Calculated properties

1. Ca₂NiIr₃Ga₄ (P4̄m2): r2SCAN meta-GGA absorption of a small sphere in water (400 to 700 nm) 18 μm²/μm³, absorption of a small sphere in water (700 to 1350 nm) 4.5 μm²/μm³
2. Zr₃Rh₇Si₄ (C2/m): r2SCAN meta-GGA absorption of a small sphere in water (400 to 700 nm) 12 μm²/μm³, absorption of a small sphere in water (700 to 1350 nm) 4.2 μm²/μm³
3. Pt₂ZnIn₂ (Immm): r2SCAN meta-GGA absorption of a small sphere in water (400 to 700 nm) 21 μm²/μm³, absorption of a small sphere in water (700 to 1350 nm) 6.2 μm²/μm³
4. LaRuSn (Pnma): r2SCAN meta-GGA absorption of a small sphere in water (400 to 700 nm) 14 μm²/μm³, absorption of a small sphere in water (700 to 1350 nm) 5.9 μm²/μm³
5. LaZrGe (I4/mmm): r2SCAN meta-GGA absorption of a small sphere in water (400 to 700 nm) 15 μm²/μm³, absorption of a small sphere in water (700 to 1350 nm) 5.8 μm²/μm³
6. TlCePdSe₃ (P2₁/m): r2SCAN+rVV10 absorption of a small sphere in water (400 to 700 nm) 11 μm²/μm³, absorption of a small sphere in water (700 to 1350 nm) 4.7 μm²/μm³
7. Y₂Zn₂Al (Immm): r2SCAN meta-GGA absorption of a small sphere in water (400 to 700 nm) 24 μm²/μm³, absorption of a small sphere in water (700 to 1350 nm) 5.2 μm²/μm³
8. lutetium tetraboride (P4/mbm): r2SCAN meta-GGA absorption of a small sphere in water (400 to 700 nm) 20 μm²/μm³, absorption of a small sphere in water (700 to 1350 nm) 8.0 μm²/μm³
9. La₇Ru₂Ag₂ (Cmmm): r2SCAN meta-GGA absorption of a small sphere in water (400 to 700 nm) 17 μm²/μm³, absorption of a small sphere in water (700 to 1350 nm) 6.5 μm²/μm³
10. Zr₆MoZn₅ (Cmmm): r2SCAN meta-GGA absorption of a small sphere in water (400 to 700 nm) 11 μm²/μm³, absorption of a small sphere in water (700 to 1350 nm) 4.4 μm²/μm³
11. Sc5SbTe5 (C2/m): r2SCAN+rVV10 absorption of a small sphere in water (400 to 700 nm) 12 μm²/μm³, absorption of a small sphere in water (700 to 1350 nm) 8.3 μm²/μm³
12. La₂Au₄Zn₃Al (P4̄m2): r2SCAN meta-GGA absorption of a small sphere in water (400 to 700 nm) 27 μm²/μm³, absorption of a small sphere in water (700 to 1350 nm) 4.5 μm²/μm³
13. SrLaZn2 (P4/mmm): r2SCAN meta-GGA absorption of a small sphere in water (400 to 700 nm) 26 μm²/μm³, absorption of a small sphere in water (700 to 1350 nm) 6.1 μm²/μm³
14. NbIr (P21/m): r2SCAN meta-GGA absorption of a small sphere in water (400 to 700 nm) 8.7 μm²/μm³, absorption of a small sphere in water (700 to 1350 nm) 4.3 μm²/μm³
15. TiTa5C6 (C2/m): r2SCAN meta-GGA absorption of a small sphere in water (400 to 700 nm) 24 μm²/μm³, absorption of a small sphere in water (700 to 1350 nm) 5.5 μm²/μm³
16. Ag₂MgAlSe₄ (I4̄): r2SCAN+rVV10 absorption of a small sphere in water (400 to 700 nm) 3.3 μm²/μm³, absorption of a small sphere in water (700 to 1350 nm) 12 μm²/μm³
17. ScTiAg₄Al₂ (P4/mmm): r2SCAN meta-GGA absorption of a small sphere in water (400 to 700 nm) 13 μm²/μm³, absorption of a small sphere in water (700 to 1350 nm) 6.9 μm²/μm³
18. Ca₃RhZn₈ (R3m): r2SCAN meta-GGA absorption of a small sphere in water (400 to 700 nm) 18 μm²/μm³, absorption of a small sphere in water (700 to 1350 nm) 4.3 μm²/μm³
19. Ca₃AuIn₂ (P4/mmm): r2SCAN meta-GGA absorption of a small sphere in water (400 to 700 nm) 32 μm²/μm³, absorption of a small sphere in water (700 to 1350 nm) 4.9 μm²/μm³
20. YB₂C (P4₂/mbc): r2SCAN meta-GGA absorption of a small sphere in water (400 to 700 nm) 22 μm²/μm³, absorption of a small sphere in water (700 to 1350 nm) 10 μm²/μm³
21. Y₂Ge (Cmcm): r2SCAN meta-GGA absorption of a small sphere in water (400 to 700 nm) 16 μm²/μm³, absorption of a small sphere in water (700 to 1350 nm) 5.9 μm²/μm³
22. molybdenum diarsenide (C2/m): r2SCAN meta-GGA absorption of a small sphere in water (400 to 700 nm) 6.7 μm²/μm³, absorption of a small sphere in water (700 to 1350 nm) 3.9 μm²/μm³
23. HfCd (P4/nmm): r2SCAN meta-GGA absorption of a small sphere in water (400 to 700 nm) 12 μm²/μm³, absorption of a small sphere in water (700 to 1350 nm) 4.9 μm²/μm³
24. Pd₂SnSb (Pbcm): r2SCAN meta-GGA absorption of a small sphere in water (400 to 700 nm) 21 μm²/μm³, absorption of a small sphere in water (700 to 1350 nm) 4.6 μm²/μm³